Simulation summary

At the r2SCAN+rVV10 level, monoclinic IrSeTe in No. 8 (remark: doubtful: it includes the strain energy of another functional's geometry) shows an energy of mixing from IrTe2 and IrSe2 in the C2/m structure of 20.14 meV/atom.